DFT results

Y4ScAlO9 [P21/c] was studied in HSE06 hybrid DFT (remark: doubtful: it includes the strain energy of another functional's geometry), where its mixing enthalpy with respect to P21/c Y4Al2O9 and P21/c Y4Sc2O9 equals 17.71 meV per atom.